Simulation summary

SrAu4CuGa2 (space group R-3m, rhombohedral), Cu-site Ag, substituted fraction x = 1/4
functional: HSE06
substitution energy: 0.42 eV

BaNiCu2 (space group R-3m), Fe substituting for Cu, 1 in 16
functional: r2SCAN
substitution energy: 0.51 eV

Zn7S5Te2 (space group P1, triclinic), S-site Sb (site 3 of 5), substituted fraction x = 1/10
functional: LDA
remark: doubtful: it includes the strain energy of another functional's geometry
substitution energy: 2.85 eV

SrTaNO2 (space group P4mm, tetragonal), N-site S, substituted fraction x = 1/6
functional: PBEsol
substitution energy: 0.15 eV